Calculated properties

Within RPBE, Th GB diffusion in fcc Ir (along the Σ3(112)[11̄0] STGB) (remark: the same calculation in r2SCAN missed its lab check) is found to have a solute segregation energy from the preferred site in bulk iridium (negative for binding) of -1.94 eV.